Computed values

Task: estimate the DFT-PBEsol result for Pd1 Sr1 Te3 Zr1 (P2₁/m).
Answer: enthalpy of formation -1.1 eV/atom

Q: What does PET-OMat-S (machine-learned potential) give for Au3 Sn1 (Cmcm) (remark: doubtful: it relaxed to a cell whose proportions differ from the given one's by over 8%)?
A: The enthalpy of formation is -0.1 eV/atom.

Task: estimate the DFT-PBEsol result for H4 Pd1 Rb2 (P4₂/mnm).
Answer: enthalpy of formation -0.3 eV/atom

Q: What does DFT-r2SCAN give for Cu1 Ni1 O7 V2 (Cc)?
A: The enthalpy of formation is -2.0 eV/atom.

Q: What does PET-OMat-S (machine-learned potential) give for Au4 Nb1 (I4/mmm)?
A: The enthalpy of formation is -0.1 eV/atom.

Task: estimate the DFT-PBEsol result for Co4 Ni4 Pd1 Pt4 (I4/m).
Answer: enthalpy of formation 0.0 eV/atom

Task: estimate the r2SCAN+D3(BJ) result for Ge1 Se4 Sn1 (C2/c).
Answer: enthalpy of formation -0.3 eV/atom

Q: What does DFT-PBEsol give for PbCd2Se3 (C2/c)?
A: The enthalpy of formation is -0.5 eV/atom.

Task: estimate the PET-OMAD-S (machine-learned potential) result for Hf1 In1 Nb1 (I4mm).
Answer: enthalpy of formation -0.1 eV/atom

Task: estimate the AM05 result for Al1 Cs1 H6 K1 Li1 (F4̄3m).
Answer: enthalpy of formation -0.2 eV/atom

Q: What does DFT-PBEsol give for Bi1 Mg4 Pd6 Sb1 (C2/m)?
A: The enthalpy of formation is -0.6 eV/atom.

Task: estimate the HSE06+D3(BJ) result for Rh1 S8 Sb3 (R3̄m) (remark: doubtful: it includes the strain energy of another functional's geometry).
Answer: enthalpy of formation -0.4 eV/atom

Task: estimate the r2SCAN+D3(BJ) result for a two-dimensional structure of H1 Nb1 Po2 (R3m) (1L).
Answer: enthalpy of formation -0.3 eV/atom

Q: What does MS-B86bl give for Zr2TiSe6 (C2/m) (remark: doubtful: it includes the strain energy of another functional's geometry)?
A: The enthalpy of formation is -1.3 eV/atom.

Task: estimate the MACE-MPA-0+D3(BJ) (machine-learned potential) result for SrSnTeO6 (P312).
Answer: enthalpy of formation -2.1 eV/atom

Q: What does optB86b-vdW give for C3 Ga2 Ta5 (R3̄m) (remark: doubtful: it includes the strain energy of another functional's geometry)?
A: The enthalpy of formation is -0.6 eV/atom.

Q: What does PET-OMAD-S (machine-learned potential) give for Ca5 Mg4 Y1 (P4/mmm)?
A: The enthalpy of formation is 0.0 eV/atom.

Task: estimate the DFT-PBEsol result for Hg4Sr3ZnO8 (R-3m).
Answer: enthalpy of formation -1.5 eV/atom

Q: What does DFT-PBEsol give for Hf5Se8 (C2/m)?
A: The enthalpy of formation is -1.3 eV/atom.

Q: What does r2SCAN+rVV10 give for MgSc2Ni (P4/mmm)?
A: The enthalpy of formation is -0.3 eV/atom.

Task: estimate the DFT-HSE06 result for NbMo3Al4 (I4mm).
Answer: enthalpy of formation -0.2 eV/atom

Task: estimate the OFR2 result for C4 Zr5 (R3̄m) (remark: doubtful: it includes the strain energy of another functional's geometry).
Answer: enthalpy of formation -1.0 eV/atom

Q: What does DFT-r2SCAN give for Li2 Mg1 O4 Ti1 (I4̄m2)?
A: The enthalpy of formation is -2.9 eV/atom.

Q: What does N12 give for MoIr3 (P63/mmc) (remark: doubtful: it includes the strain energy of another functional's geometry)?
A: The enthalpy of formation is -0.3 eV/atom.

Task: estimate the r2SCAN+SOC result for Nb3 Ta2 Zr1 (P4/mmm) (remark: doubtful: it includes the strain energy of another functional's geometry).
Answer: enthalpy of formation 0.0 eV/atom

Task: estimate the SevenNet-l3i5 (machine-learned potential) result for Al2 Pd1 Zr2 (P4/mbm).
Answer: enthalpy of formation -0.6 eV/atom

Task: estimate the DFT-r2SCAN result for Au1 Ga1 S2 (Cc).
Answer: enthalpy of formation -0.5 eV/atom

Task: estimate the DFT-r2SCAN result for vacancy-ordered double perovskite cesium tin(IV) bromide.
Answer: enthalpy of formation -1.6 eV/atom

Q: What does MACE-MPA-0 (machine-learned potential) give for Cr2 V1 W1 (Fm3̄m)?
A: The enthalpy of formation is -0.1 eV/atom.

Task: estimate the OFR2 result for K2TlVSe4 (I-42m) (remark: doubtful: it includes the strain energy of another functional's geometry).
Answer: enthalpy of formation -0.9 eV/atom

Q: What does SevenNet-0 (machine-learned potential) give for orthorhombic-II hafnium dioxide?
A: The enthalpy of formation is -3.5 eV/atom.
Experimentally, HfO2 (phase not stated) has a formation enthalpy of -1118 kJ/mol (298 K).

Task: estimate the vdW-DF-cx result for C2 Mo3 N2 Ta1 (P6̄m2) (remark: doubtful: it includes the strain energy of another functional's geometry).
Answer: enthalpy of formation -0.6 eV/atom